Calculated properties

We ran vdW-DF3-opt1 on the Ruddlesden-Popper Rb$_{3}$Cd$_{2}$Cl$_{7}$ (100) surface (slab thickness = 7.8 Å) and found that its conduction band minimum below the vacuum level is 3.62 eV.

When the SrNbNO$_{2}$ (100) surface [No. 108] (slab thickness = 8.3 Å) is calculated with HSE06 hybrid DFT, the conduction band minimum below the vacuum level is 2.48 eV.

We ran optB88-vdW on a neutral Se antisite on the S site (site 3 of 9) in a sheet of HfSn$_{4}$S$_{9}$Se (supercell size: 30 atoms) and found that its conduction band minimum below the vacuum level is 5.82 eV.

When the (100) surface of MgZrTiO5 [C2/m] (10.0 Å film) is calculated with rMS-RPBEl, the conduction band minimum below the vacuum level is 4.04 eV.

When a sheet of RhPCl2 [P3m1] (3 layers) is calculated with vdW-DF2 (remark: doubtful), the conduction band minimum below the vacuum level is 7.33 eV.

When the CdZn$_{2}$STe$_{2}$ (11-20) surface [No. 156] (slab thickness = 6.4 Å) is calculated with r2SCAN meta-GGA, the conduction band minimum below the vacuum level is 3.55 eV.

When a sheet of TiSnPtS6 [R3] (1 layer) is calculated with rVV10 (remark: doubtful), the conduction band minimum below the vacuum level is 5.74 eV.

When a freestanding sheet of PdGeS$_{3}$ [No. 36] (N = 2 layers) is calculated with DFT-LDA, the conduction band minimum below the vacuum level is 4.98 eV.